Simulation summary

* wurtzite Al0.67Sc0.33N co-doped with Zn on 4.17% of cation sites and O on 4.17% of anion sites, stress-free, one quasi-random Al30Sc16Zn2N46O2 cell, single domain: r²SCAN (remark: not checked against measurements) stiffness coefficient C11 305 GPa, stiffness coefficient C12 150 GPa, stiffness coefficient C13 129 GPa, stiffness coefficient C33 194 GPa, stiffness coefficient C44 101 GPa
* clean copper (111) surface, HfCl4 adsorbed, 0.88 nm² cell: rev-vdW-DF2//r2SCAN+rVV10 (remark: this method missed its lab check on desorption) molecular E_ads, negative for exothermic adsorption -0.72 eV
* the aqueous reaction Si(OH)(CH3)(SiH3)2 + H2O2 → Si(OH)(CH3)(SiH3)(OSiH3) + H2O, undissociated molecules at 1 mol/L in pure water, no explicit solvent: r2SCAN-D4/SMD//B3LYP-D4 (remark: checked against only a few measurements) G(products) − G(reactants) at 25 °C -522.1 kJ/mol
* gas-phase dissociation GeCl2(NMe2)2⁻ → GeCl(NMe2)2⁻ + Cl: ωB97M-V//ωB97X-D3(BJ) (remark: not checked against measurements) reaction energy for dissociation at 0 K 2.51 eV